DFT results

Formula; Space group; Case; Method; Remark; Result
CrPt₇; Fm3̄m; -; OFR2; -; "average DOS within approximately ±0.2 eV of the Fermi level 1.452 states/eV per atom; maximum site-projected spin moment 3.185 μB"
W₂TiTa₂C₅; R3m; -; rMS-RPBEl; doubtful; average DOS within approximately ±0.2 eV of the Fermi level 0.355 states/eV per atom
CoAu₂Pd; P4/mmm; -; GGA-PBEsol; -; "average DOS within approximately ±0.2 eV of the Fermi level 1.112 states/eV per atom; mean magnitude of the group velocity on the Fermi surface 2.757 10⁵ m/s; spin polarization P close to the Fermi level -67.84 %; VRH shear modulus G 51.87 GPa; Young's modulus E in the Hill approximation 142.7 GPa; C11 241.3 GPa"
Mo₄AuGeC₂; P6̄m2; uniaxial strain ∥ [112̄0]: -0.8%; r²SCAN; -; "average DOS within approximately ±0.2 eV of the Fermi level 0.532 states/eV per atom; strain energy E_s 0.584 meV per atom; uniaxial stress σ (positive in tension) -1.722 GPa"